Computed values

barium metagermanate (P212121) by DFT-r2SCAN → STH binding energy 0.88 eV, depth of the in-gap state of the self-trapped hole 2.21 eV
ordered Sn0.875Ge1.125O3 (R3) by r2SCAN+rVV10 (remark: no self-trapped carrier was found) → STH binding energy 0.00 eV
silver tetrachlorogallate (P21/c) by r2SCAN+rVV10 → STH binding energy 0.71 eV, depth of the in-gap state of the self-trapped hole 1.53 eV, activation energy for hole hopping 0.27 eV
B2CaHfO6 (R-3) by DFT-r2SCAN → STH binding energy 0.83 eV, depth of the in-gap state of the self-trapped hole 2.24 eV, O-centered hole polaron level depth 2.24 eV
K17CuC18O18N18 (C2) by DFT-r2SCAN → STH binding energy 1.71 eV, depth of the in-gap state of the self-trapped hole 3.03 eV
CeCs2O3 (Cmc21) by DFT-r2SCAN → STH binding energy 0.51 eV, depth of the in-gap state of the self-trapped hole 1.23 eV
MgGaSiN3 (P21) by DFT-r2SCAN → STH binding energy 0.34 eV, depth of the in-gap state of the self-trapped hole 1.00 eV
delafossite CuScO2 (R-3m) by DFT-r2SCAN (remark: no self-trapped carrier was found) → STH binding energy 0.00 eV
lanthanum monosilicate (P21/c) by DFT-r2SCAN → STH binding energy 0.64 eV, depth of the in-gap state of the self-trapped hole 1.70 eV
tin(II) sulfate (Pnma) by r2SCAN+rVV10 → STH binding energy 0.78 eV, depth of the in-gap state of the self-trapped hole 2.50 eV
β-monocalcium silicate (P-1) by DFT-r2SCAN → STH binding energy 1.14 eV, depth of the in-gap state of the self-trapped hole 2.58 eV
Ba2CaMoO6 (I4/m) by r2SCAN+rVV10 → STH binding energy 0.69 eV, depth of the in-gap state of the self-trapped hole 2.10 eV
AlIMgO6 (P42nm) by DFT-r2SCAN → STH binding energy 0.28 eV, depth of the in-gap state of the self-trapped hole 1.48 eV
Al2HgO4 (Fd-3m) by DFT-r2SCAN → STH binding energy 0.14 eV, depth of the in-gap state of the self-trapped hole 0.81 eV
F4InTl (Pbcm) by DFT-r2SCAN → STH binding energy 1.33 eV, depth of the in-gap state of the self-trapped hole 2.90 eV
AgF6H4NZn2 (Pmn21) by DFT-r2SCAN → STH binding energy 1.75 eV, depth of the in-gap state of the self-trapped hole 3.58 eV
Ge2O6Si (P42/mnm) by DFT-r2SCAN → STH binding energy 0.10 eV, depth of the in-gap state of the self-trapped hole 0.94 eV
KAl11O17 (P63/mmc) by DFT-r2SCAN → STH binding energy 1.13 eV, depth of the in-gap state of the self-trapped hole 2.52 eV
Mg4S5Cl6 (P-1) by r2SCAN+rVV10 → STH binding energy 0.57 eV, depth of the in-gap state of the self-trapped hole 1.32 eV
CsHS4 (P1) by r2SCAN+rVV10 → STH binding energy 0.26 eV, depth of the in-gap state of the self-trapped hole 1.36 eV
potassium metagallate (Pbca) by DFT-r2SCAN → STH binding energy 0.77 eV, depth of the in-gap state of the self-trapped hole 1.98 eV
yttrium oxysulphate (C2/c) by DFT-r2SCAN → STH binding energy 0.82 eV, depth of the in-gap state of the self-trapped hole 2.24 eV
cadmium(II) fluoride (P42/mnm) by DFT-r2SCAN → STH binding energy 0.62 eV, depth of the in-gap state of the self-trapped hole 1.80 eV
Li7Cu(SO4)4·4H2O (P1) by DFT-r2SCAN → STH binding energy 1.26 eV, depth of the in-gap state of the self-trapped hole 2.78 eV